GFN1-xTB (tight binding) gives Al₄P₃As [Cm, #8] an elastic-constant Debye temperature T_D of 438.2 K.
PBEsol predicts that LiNiO₂ [P4/mmm, #123] has an elastic-constant Debye temperature T_D of 732.7 K.